DFT results

## hydroxylated monoclinic HfO$_2$($\bar{1}$11) slab carrying 2.3 bridging and 2.3 terminal OH groups per square nanometer, band of the bend of OH bonded to two Hf (the lower in wavenumber of 2 such; 3 modes per cell) at the reacting site before the step O-H* + TiCl4 → O-TiCl3* + HCl, 1.3 nm² cell
rev-vdW-DF2 results
remark: not checked against measurements
infrared intensity (per cell, field normal to the surface): 69 km/mol